1. bare TiN(100) slab, reaction MoO2Cl2 → MoO2Cl* + Cl* at a full inhibitor layer of iodoethane (bound by EtI → C2H5* + I*; 1.7 per nm²), 1.78 nm² supercell: optB88-vdW//r²SCAN+rVV10 (remark: not checked against measurements) transition-state energy (relative to the separated reactants) -2.89 eV, activation barrier (from the adsorbed state) 0.45 eV, shift of the transition-state energy by the inhibitor (inhibited less uninhibited surface, each at its best site) 0.59 eV, reaction energy (from the separated reactants to the adsorbed products) -3.14 eV